Simulation summary

Ca3SeC3 in No. 187, (0001)-plane biaxial strain: +2%
functional: HLE17
calculated Eg (direct): 2.284 eV

MgK2ZnH6 (magnesium potassium zinc hydride) in No. 225
functional: HSE06
calculated VBM–CBM gap: 1.48 eV

YNi4Si (yttrium nickel silicide) in No. 65
functional: r2SCAN
D(E) averaged from about 0.2 eV below to about 0.2 eV above EF: 0.584 states/eV per atom

Tl3La3S3Te2Se in No. 8
functional: PBEsol
vL (polycrystal): 3.009 km s⁻¹
polycrystalline transverse sound velocity: 1.639 km s⁻¹
ΘD (elastic): 173.0 K

PbGe5Si2 in No. 156
functional: PET-OMat-S (machine-learned potential)
arithmetic mean of the Voigt and Reuss shear moduli: 29.60 GPa
Hill-averaged Young's modulus: 74.89 GPa
C11: 92.52 GPa
C12: 28.93 GPa
C13: 34.33 GPa
C33: 98.64 GPa

ZrTi5O6 (zirconium titanium oxide) in No. 189
functional: MACE-MPA-0 (machine-learned potential)
E_form: -2.51 eV atom⁻¹

LaNiIn2Si (lanthanum nickel indium silicide) in No. 44, lattice fixed to that of LaPdIn2Si
functional: PBEsol
D(E) averaged from about 0.2 eV below to about 0.2 eV above EF: 0.296 states/eV per atom

MgMoCl6 (magnesium molybdenum chloride) in No. 148
functional: PBEsol
remark: without LO-TO splitting
highest phonon wavenumber at q = 0 (without LO–TO splitting): 345 cm^-1

SrHgSi (strontium mercury silicide) in No. 194
functional: PBEsol
arithmetic mean of the Voigt and Reuss shear moduli: 33.66 GPa
Hill-averaged Young's modulus: 83.09 GPa
C11: 126.5 GPa
C12: 35.03 GPa
C13: 31.48 GPa
C33: 56.58 GPa

AlIn2N3 in Imm2
functional: r2SCAN
calculated VBM–CBM gap: 0.94 eV

La3YSc4Sb4 (lanthanum yttrium scandium antimonide) in No. 107
functional: SevenNet-l3i5 (machine-learned potential)
bulk elastic modulus: 62 GPa

Mg2YNbO6 (magnesium yttrium niobium oxide) in No. 146
functional: r2SCAN50
calculated Eg (direct): 8.899 eV

Sr3CuAg2As3 (strontium copper silver arsenide) in No. 155, (10-10)-plane biaxial strain: -1%
functional: HSE12s
volume per atom: 24.3 Å³/atom

YLaInSn intermetallic in No. 216
functional: r2SCAN
density: 6.629 g/cm^3
mean NN distance: 3.348 Å
lattice constant a: 7.732 Å
average nearest-neighbor distance at the 8-coordinate Y site: 3.348 Å

Cd4S2SeTe in No. 82
functional: rSCAN
E_form: -0.70 eV atom⁻¹

IrIn2 intermetallic in No. 225
functional: LDA
volume per atom: 20.4 Å³/atom

Au5Al intermetallic in No. 123
functional: LAK
D(E) averaged from about 0.2 eV below to about 0.2 eV above EF: 0.280 states/eV per atom

Rh2PtAl in P4/mmm
functional: PBEsol
D(E) averaged from about 0.2 eV below to about 0.2 eV above EF: 0.814 states/eV per atom
Fermi velocity averaged over the Fermi surface: 4.253 10⁵ m/s
arithmetic mean of the Voigt and Reuss shear moduli: 105.3 GPa
Hill-averaged Young's modulus: 276.7 GPa
C11: 337.7 GPa
C12: 180.7 GPa

ScGa2AlN4 (scandium gallium aluminum nitride) in No. 156
functional: PET-OMat-S (machine-learned potential)
lowest optical phonon frequency at Γ (imaginary shown as negative): 90.77 cm^-1

Lu2WO6 (lutetium tungsten oxide) in No. 121
functional: B1WC
calculated Eg (direct): 5.720 eV

Ta4N3 (tantalum nitride) in No. 139
functional: PET-OMat-S (machine-learned potential)
volume per atom: 12.0 Å³/atom

Bi2TaNbO8 (bismuth tantalum niobium oxide) in No. 5
functional: AM05
mh* (harmonic average over directions): 0.702 m_e

Ba2SrO3 (barium strontium oxide) in No. 63
functional: GW (G0W0@r2SCAN)
calculated VBM–CBM gap: 3.92 eV

AlYO3 perovskite, uniaxially strained by +1.2% along [100]
functional: DD-r2SCANH
calculated VBM–CBM gap: 8.65 eV